Calculated properties

copper (Cu) in Fm-3m, adsorbed atomic N on the (111) surface, hcp-hollow adsorption of N midway between close-packed steps (type B, triangular microfacet), 3-fold coordinated by terrace Cu, N–N spacing 7.6 Å in the step direction, unreconstructed vicinal (332) with 11.7 Å terraces / GGA-PBEsol / perpendicular distance d⊥ above the bulk-terminated terrace: 1.02 Å / minimum N-Cu distance: 1.82 Å
elemental ruthenium (Ru) in P63/mmc, solute In on the (0001) surface, one In adatom for each 8.1 Å of step, occupying an hcp hollow on the terrace, with the square-microfaceted close-packed A step, on a non-reconstructed (01-19) vicinal face whose terraces average 10.5 Å across and are bounded alternately by A and B steps / GGA-PBEsol / perpendicular distance d⊥ above the bulk-terminated terrace: 2.19 Å / minimum In-Ru distance: 2.75 Å